Computed values

band alignment in G0W0 (on r²SCAN's bands) predicts that the (100) surface of pyrite-type CdSe2 [Pa-3] has an IP (G0W0) of 5.75 eV and a depth of the G0W0 quasiparticle conduction band edge below the vacuum level of 4.13 eV.